Calculated properties

- In$_{2}$GaAlSb$_{3}$As (#1): r²SCAN+SOC (remark: doubtful: it includes the strain energy of another functional's geometry) energy of mixing from In2GaAlAs4 and In2GaAlSb4 in the I-4 structure 13.39 meV/atom